DFT results

[rev-vdW-DF2] elementary step *O3 → *O2 + *O on Rh(211) in the presence of 1.7 adsorbed MeCp per nm², 1.78 nm² cell (remark: this method missed its lab check on clean surfaces' barriers; an adsorbed state may be short-lived; it may split as it lands; the layer has a lower arrangement that the search missed; no saddle was found on the path): E_max(proposed path) − E(adsorbed reactant) = 0.09 eV
[r²SCAN+rVV10//rev-vdW-DF2] reaction AlH(CH3)2* → AlH(CH3)* + CH3* on Al-terminated RuAl(100) precovered with 3.1 (Cp) per nm², 1.61 nm² cell (remark: the same calculation in rev-vdW-DF2 missed its lab check on clean surfaces' barriers; an adsorbed state may be short-lived; no saddle, and the path may rise further): E_max(proposed path) − E(adsorbed reactant) = 0.47 eV
[optB88-vdW//rev-vdW-DF2] cleavage of AlClI2* into AlI2* and Cl* on CoAl(110) with Al/Co termination and 6.6 preadsorbed Cl per nm², 0.91 nm² cell (remark: the same calculation in rev-vdW-DF2 missed its lab check on clean surfaces' barriers; the layer rearranges into a higher form than its reference, and a lower one may exist; the program warned about an electronic state; no saddle was found on the path): E_max(proposed path) − E(adsorbed reactant) = 0.64 eV
[optB88-vdW//rev-vdW-DF2] HCl* → Cl* + H* on NbSi2(10-12), Si termination, O precoverage 13.7 nm⁻², 1.53 nm² cell (remark: the same calculation in rev-vdW-DF2 missed its lab check on clean surfaces' barriers; the surface itself rearranges; the layer rearranges into a lower form than its reference; an adsorbed state may be short-lived; only a state on top of the layer, and a chemisorbed one may have been missed; the layer has a lower arrangement that the search missed; counts from the reactant's rearranged layer; the top may be too high, as its layer is in a higher form than the reactant's; may include a further rebuilding of the surface; a lower path, on which other bonds change too, may exist; no saddle, as the path falls straight to the products): E_max(proposed path) − E(adsorbed reactant) = 0.03 eV
[optB88-vdW//rev-vdW-DF2] reaction Al(CH3CH(CH2)CH3)2(iPr-amd)* → Al(CH3CH(CH2)CH3)2* + iPr-amd* on Al/Cu-terminated η2-CuAl(001) (axes b < c < a), iPr-amd: N,N'-diisopropylacetamidinate (remark: the same calculation in rev-vdW-DF2 missed its lab check; no saddle, as the path falls straight to the products): E_max(proposed path) − E(adsorbed reactant) = 0.01 eV, apparent barrier along the proposed path, referenced to the gas-phase reactant = -1.65 eV
[r²SCAN+rVV10//rev-vdW-DF2] the reaction Al(C2H5)Cl2* → AlCl2* + C2H5* on Al-terminated D023-ZrAl3(110) (remark: the same calculation in rev-vdW-DF2 missed its lab check; no saddle was found on the path; the top lies below the separated reactants or products): E_max(proposed path) − E(adsorbed reactant) = 0.30 eV, apparent barrier along the proposed path, referenced to the gas-phase reactant = -1.81 eV
[RPBE//rev-vdW-DF2] reaction Al(Me-amd)(C2H5)* → Al(Me-amd)* + C2H5* on Al-terminated Ni2Al3(10-11), Me-amd: N,N'-dimethylacetamidinate (remark: the barrier may be far too high, as the top wasn't joined to the reactant; no saddle, as the path falls straight to the products): E_max(proposed path) − E(adsorbed reactant) = 0.85 eV
[RPBE//rev-vdW-DF2] reaction Hf(HN(CH3)2)(N(CH3)2)2(NH2)* → Hf(N(CH3)2)2(NH2)* + HN(CH3)2* on Hf/N-terminated HfN(100) (remark: the barrier may be far too high, as the top wasn't joined to the reactant; no saddle, as the path falls straight to the products): E_max(proposed path) − E(adsorbed reactant) = 0.42 eV
[rev-vdW-DF2] splitting of surface-bound SiHCl3 into surface-bound SiCl3 and one hydrogen adatom on the Si termination of C54-TiSi2(111) precovered with C6H6 at an areal density of 1.7 nm⁻², 1.82 nm² cell (remark: this method missed its lab check on clean surfaces' barriers; an adsorbed state may be short-lived; no saddle, as the path falls straight to the products; the top lies below the separated reactants or products): E_max(proposed path) − E(adsorbed reactant) = -0.02 eV
[r²SCAN+rVV10//rev-vdW-DF2] reaction Ti(CH3)Cl3* → Ti(CH3)Cl2* + Cl* on Al-terminated γ-TiAl(110) precovered with 6.6 C2H5 per nm², 1.37 nm² cell (remark: the same calculation in rev-vdW-DF2 missed its lab check on clean surfaces' barriers; the surface itself rearranges; an adsorbed state may be short-lived; the barrier may be far too high, as the path may not begin at the reactant's lowest pose; the layer rearranges into a higher form than its reference, and a lower one may exist; may include a further rebuilding of the surface; the barrier may be far too high, as the top wasn't joined to the reactant; no saddle, as the path falls straight to the products; the slab's lower magnetic state isn't used): E_max(proposed path) − E(adsorbed reactant) = 1.53 eV